Compound, Space group, Theory, Nitrogen electric field gradient (Vzz) [×10²¹ V/m²], (Vxx − Vyy)/Vzz at the N site, Magnitude of e²qQ/h at the N site [MHz], Highest N NQR frequency [MHz]
FeMo₃NPt, No. 198, r²SCAN, 0.14, 0.00, 0.071, 0.054